r2SCAN molecular dynamics gives one impact of a neutral 25 eV O atom on bare monoclinic HfO2(-111) (incident along the normal, on a line that passes 0.80 Å from O 1.2 Å below the top and 1.59 Å from Hf 1.2 Å below the top, slab at 0 K, depths below the host's highest atom, negative above it) (remark: one trajectory, not a mean) a kinetic energy of the substrate at t = 0.5 fs of 0.00 eV, a kinetic energy of the substrate at t = 4.1 fs of 0.00 eV, a kinetic energy of the substrate at t = 7.7 fs of 0.00 eV, a kinetic energy of the substrate at t = 11.3 fs of 0.01 eV, a kinetic energy of the substrate at t = 15 fs of 0.06 eV and a kinetic energy of the substrate at t = 18.7 fs of 1.44 eV.